Simulation summary

* La6SnSe3S2 (C2/m): r²SCAN+rVV10 mean interband ε2 from 800 to 2500 nm 11
* V4Mo3Sn (P4/mmm): r2SCAN mean interband ε2 from 800 to 2500 nm 58
* NbNiRhGa (I-4m2): r2SCAN mean interband ε2 from 800 to 2500 nm 36
* CePd6Cd (P4/mmm): r2SCAN mean interband ε2 from 800 to 2500 nm 31